Computed values

When Sn replacing Sb (SnSb) (site 3 of 4) in InAl5As2Sb4 [No. 156] (1 in every 12 substituted) is calculated with r2SCAN, the cell parameter a is 4.274 Å, the c lattice constant is 21.25 Å, the doped-site bond distance d_avg, averaged over the 4 nearest neighbours is 2.626 Å and the per-atom volume change ΔV/V0 is -0.174 %.
We ran HSE06 on a (100) film of HfTi2Al2 (about 7 Å thick (on the ordered crystal's own axes), with Ga for the outermost Al) and found that its density of states within about 0.2 eV of the Fermi energy is 0.653 states/eV per atom.
When Hf3PdNi2Al3 [No. 189] is calculated with r2SCAN, the V/N is 16.1 Å^3/atom.
We ran PBEsol on CsRbMgI4 [No. 107] and found that its B0 is 14 GPa.
We ran r2SCAN on a neutral Cd vacancy (site 2 of 2) in CdO [Pmmn] (24-atom cell) and found that its total spin moment ms of the cell is 2 Bohr magnetons and its largest atomic spin magnetic moment is 0.501 Bohr magnetons.
We ran HSE06@PBE on a neutral Kr interstitial in Sn2S3Se [P3m1] (24-atom cell) and found that its theoretical largest Eg near the Fermi energy is 1.465 eV and its theoretical gap between the highest occupied and lowest unoccupied levels is 1.465 eV.
When SrMg2H6(10-11) [No. 162] (film 10.0 angstroms in thickness) is calculated with r2SCAN, the IP is 5.50 eV.
We ran r2SCAN+rVV10 on BaSr2CrF8(110) [No. 2] (film 7.1 angstroms in thickness) and found that its conduction band minimum below the vacuum level is 2.02 eV.
When Tl2ZnSiTe4(100) [No. 121] (film 8.3 angstroms in thickness) is calculated with HSE06, the conduction band minimum below the vacuum level is 4.54 eV.
We ran LDA on Y2SSe2(010) [No. 71] (film 8.4 angstroms in thickness) and found that its theoretical minimum direct energy gap is 1.253 eV.
We ran PBEsol on LiNaPb2Br5Cl [No. 1] and found that its mixing energy relative to LiNaPb2Cl6 and LiNaPb2Br6 in the R3 structure is 0.267 meV per atom and its hole effective mass (harmonic mean over directions) is 1.329 m_e.
When a neutral Cr vacancy in Ti2CrCN2 [I4mm] (30-atom cell, from the pure elements) is calculated with MACE-MPA-0 (machine-learned potential) (remark: not the ground state), the formation energy E_f is 1.82 eV.
We ran r2SCAN on Ga replacing Hg (GaHg) (9-fold site) in Ca5Hg3 [No. 69] (1 in every 12 substituted) and found that its substitution energy E_sub is 0.24 eV.
When Re replacing Hg (ReHg) in zinc blende HgSe (1 in every 16 substituted) is calculated with r2SCAN (remark: doubtful: the moment doesn't fit the electron count, so bands are partly filled on this k-mesh), the total spin moment ms of the cell is 0.747 Bohr magnetons and the largest atomic spin magnetic moment is 0.166 Bohr magnetons.
When Cs2ZnSi [No. 63] is calculated with r2SCAN, the cell parameter a is 11.63 Å, the b-axis lattice constant is 7.873 Å and the c lattice constant is 6.658 Å.
When W replacing Cu (WCu) in orthorhombic SrCuO2 (doped with 25% tungsten) is calculated with LDA, the density of states within about 0.4 eV of the Fermi energy is 0.226 states/eV per atom.
We ran PET-MAD-S 1.6 (machine-learned potential) on TiPdZn2 [No. 216] and found that its lowest optical phonon frequency at Γ (imaginary shown as negative) is 133.8 1/cm.
We ran HSE06 on Na3HoCl6 [P21/c] and found that its theoretical VBM–CBM gap is 5.74 eV.
We ran WC on WAl4 [No. 1] and found that its density of states within about 0.4 eV of the Fermi energy is 0.333 states/eV per atom.
When Hf replacing Zr (HfZr) in ScZrRh2 [No. 225] (1 in every 8 substituted) is calculated with HSE06, the substitution energy E_sub is -0.16 eV.
When IrSbP(001) [No. 14] (film 11.5 angstroms in thickness) is calculated with r2SCAN, the E_vac − EF is 4.79 eV.
We ran vdW-DF3-opt2 on the (110) surface of IrGaGe2 [Cmcm] (10.7 Å film) (remark: doubtful: it includes the strain energy of another functional's geometry) and found that its surface energy σ is 1.33 J/m2.
We ran r2SCAN on ScNiAlN(100) [No. 129] (film 6.6 angstroms in thickness) and found that its surface energy σ is 1.67 J/m2.
When Na replacing Ir (NaIr) in Ca5Ir3O12 [No. 189] (1 in every 6 substituted) is calculated with r2SCAN, the cell parameter a is 9.417 Å, the c lattice constant is 3.228 Å, the doped-site bond distance d_avg, averaged over the 6 nearest neighbours is 2.271 Å and the per-atom volume change ΔV/V0 is 1.260 %.
When Lu substituting for Sc (next to 4 As and 2 S) in Sc4As3S [Cmmm] (1 in 16) is calculated with SevenNet-0 (machine-learned potential), the substitution energy E_sub is -0.14 eV.
When Nb5MoSi2 [P-4m2] is calculated with PET-MAD-S 1.6 (machine-learned potential), the V/N is 16.3 Å^3/atom.
We ran HISS on a film with its surfaces parallel to the (10-10) planes of Hf3RhCo2Al3 (thickness t ≈ 12 Å (ordered-cell indices), Nb substitution at the outermost Hf sites) and found that its E_vac − EF is 4.25 eV.
We ran SCAN+rVV10 on Mg4N2HF [No. 74] (remark: doubtful) and found that its hole effective mass (harmonic mean over directions) is 0.982 m_e.
When YZnNiGe2(100) [No. 119] (film 6.0 angstroms in thickness) is calculated with PBEsol, the surface energy σ is 1.47 J/m2.
We ran MACE-MPA-0 (machine-learned potential) on Ga replacing Al (GaAl) (13-fold site) in φ-Mn3Al10 (1 in every 20 substituted) and found that its substitution energy E_sub is 0.27 eV.
We ran HSE06+D3(BJ) on VSn3S4Te4 [No. 156] and found that its density of states within about 0.4 eV of the Fermi energy is 0.223 states/eV per atom, its near-EF spin polarization is 18.50 % and its largest atomic spin magnetic moment is 1.925 Bohr magnetons.
We ran PBEsol on a film with its surfaces parallel to the (100) planes of CaPt2Ga2 (thickness t ≈ 8 Å (ordered-cell indices), Ba substitution at the outermost Ca sites) and found that its theoretical VBM–CBM gap is 0.00 eV.